Computed values

DD-PBE0 on HSE06 geometries predicts that the Na_i-Al_Si associate in alpha-quartz SiO2 (charge -1, spin 1/2, about C1 symmetry, nucleus: Si with 4 O at 1.65 to 1.78 Å, with the most spin) (remark: this charge is never the stable one; the isotropic part lacks core polarization) has an isotropic hyperfine constant a(²⁹Si) of -1083 MHz and an axial spin-dipolar term b of the ²⁹Si A-tensor (A∥ = a_iso + 2b) of -44.3 MHz.
TASK on r²SCAN+rVV10 geometries predicts that a wurtzite Al0.67Sc0.33N(0001) thin-film capacitor with its top and bottom Pt(111) electrodes shorted together (8 cation planes thick, ordered alloy with zigzag chains of the rarer cation, fcc Pt strained to fit the film, abrupt single-domain model, with Hf in place of all the outermost cations at its top interface, polarized toward the top interface) (remark: not checked against measurements) has an E⊥ in the film (normal to the film plane, negative if opposing P) of -3.9 MV/cm.
PBEsol ΔSCF on r²SCAN+rVV10 geometries predicts that a surface Hf atom (bonded to 6 O, and to C of the adsorbate; 1.1 Å below the adsorbate-free surface's top heavy atom) beside intact adsorbed CO on clean m-HfO2(-111) (coverage 0.76 per nm²) (remark: its lab check passed, but had no case like this; less sure for a transition metal in a compound) has a XPS chemical shift of Hf 4f7/2 from the substrate component of 0.24 eV.
ωB97M-V/SMD//B3LYP-D4 predicts that Si–C bond cleavage in the SiC or SiCO cluster model SiF3-CH2SiH3 by NH2O⁻ in aqueous solution (3 further explicit waters, etchant at 1 mol/L, associative path) (remark: this method missed its lab check) has a ΔG(separated reactants → reactant complex) at 25 °C of 27.0 kJ/mol, a ΔG of the first intermediate (adduct) vs. separated reactants at 25 °C of -51.8 kJ/mol, a G(TS2) − ΣG(isolated reactants) for the Si–O bond-forming step at 25 °C of -13.5 kJ/mol, a free energy of intermediate 2 (an adduct) with respect to the isolated reactants at 25 °C of -21.5 kJ/mol, a ΔG(separated reactants → TS3) at 25 °C with 3 H transfers in TS3 of 18.3 kJ/mol and a G_rel of the 3rd intermediate (adduct, T = 25 °C, zero at isolated reactants) of -23.1 kJ/mol.
PBEsol on HSE06 geometries gives the H_i-Zr_Al associate in wurtzite AlN (space group P6_3mc, hexagonal) (charge -1, spin 1/2, about Cs symmetry, nucleus: N with 4 Al at 1.83 to 1.92 Å, 3.63 Å from the atom with the most spin) a ¹⁴N Fermi contact hyperfine constant of 14.2 MHz, a dipolar hyperfine coupling T of ¹⁴N (A∥ = A_iso + 2T) of 0.81 MHz, a ¹⁴N nuclear quadrupole coupling constant of -0.75 MHz and a spin density integrated over the atom's Voronoi cell of 0.023 electrons.
DFT-HSE06 gives the V_Y-F_O associate in bixbyite Y2O3 (charge -1, spin 1/2, on the Y site with 6 O at a mean 2.28 Å, about C1 symmetry, nucleus: O with 3 Y at 2.28 to 2.40 Å, with the most spin) (remark: this charge is never the stable one) a ¹⁷O A_iso of -40.8 MHz, an anisotropic ¹⁷O hyperfine coupling constant b (A∥ = a + 2b) of -126 MHz, a ¹⁷O nuclear quadrupole coupling e²Qq/h of -16.0 MHz, an asymmetry of the EFG tensor of 0.03, a spin density integrated over the atom's Voronoi cell of 0.887 electrons and a spin-up minus spin-down s occupation in the atom's PAW sphere of 0.012 electrons.
RPBE predicts that the Σ5 (310)[001] symmetric tilt grain boundary in fcc Ir (pulled along its normal at 0 K with the lateral lattice held, 44-site bicrystal 3.9 Å across at its narrowest with boundaries 14 Å apart, 450 eV cutoff, strain counted from the clean bicrystal's length, tension positive) (remark: not fully relaxed) has a normal stress at 9.75% strain of 15.4 GPa, a normal stress at 10.5% strain of 14.7 GPa, a normal stress at 12% strain of 16.2 GPa, a normal stress at 15% strain of 17.5 GPa and a normal stress at 18% strain of 17.4 GPa.
HISS predicts that H_i near the interfaces of the ZrO2/SiO2/Si(001) stack (1.4 Å into the amorphous SiO2 from interface 2, the first interface of SiO2 with ZrO2, bonded to 1 O at charge +1, bonded to 3 Zr at charge -1) (remark: one site in one model; shallow levels aren't counted; its depth differs with its charge) has an energetically favored charge state with EF at the VBM of silicon of 1 e and a q at EF = E_CBM of Si of -1 e.